[r2SCAN+rVV10] K₂Pu₃S₆ (C2/m, monoclinic): shortest Pu–S distance = 2.74 angstrom, shortest K–S distance = 3.21 angstrom